{"compound": "InGaZnO4 in the amorphous state", "system": "O atom (of a hydroxyl; neighbours Zn at 1.93 Å (which has 4 O), In at 2.25 Å (5 O), In at 2.33 Å (4 O); H at 0.973 Å; 0.97 Å from the defect) at interstitial H (charge -1; as a hydroxyl; nearest metals Zn at 2.4 Å, Ga at 2.6 Å, In at 2.6 Å, In at 2.9 Å and Zn at 3.2 Å)", "method": "r2SCAN", "remark": "not checked against measurements; a learned potential made the glass; it may ionize in a larger cell; metals trap two of the electrons, and in HSE06 such forms are almost never as stable as charge +1; includes a lasting rearrangement of the glass; without the cell's charged background, about 0.2 eV higher per unit of positive charge; with the core hole its sign may differ", "initial-state ΔBE(O 1s) vs. the O mean in the defect-free film [eV]": 0.70, "defect-induced initial-state shift in the O 1s binding energy of the same atom [eV]": 1.49}
{"compound": "amorphous In-Ga-Zn oxide (In:Ga:Zn = 2:1:1)", "system": "O atom (neighbours Ga at 1.82 Å (which has 4 O), In at 2.19 Å (6 O), In at 2.34 Å (6 O), In at 2.35 Å (5 O)), defect-free, quenched sample 4", "method": "r2SCAN", "remark": "not checked against measurements; a learned potential made the glass", "initial-state ΔBE(O 1s) vs. the O mean in the defect-free film [eV]": -0.29}